Calculated properties

| crystal | functional | remark | Ea from the adsorbed reactant [eV] | apparent activation barrier, referenced to the gas-phase reactant [eV] |
|---|---|---|---|---|
| the reaction SiBrI3* → SiI3* + Br* on Si-terminated NbSi2(10-12) | r2SCAN+rVV10//rev-vdW-DF2 | the same calculation in rev-vdW-DF2 missed its lab check; the path may rise further; it probably has a faster way to split; only an estimate, as no saddle converged; further bonds break past the saddle | 0.15 | -0.65 |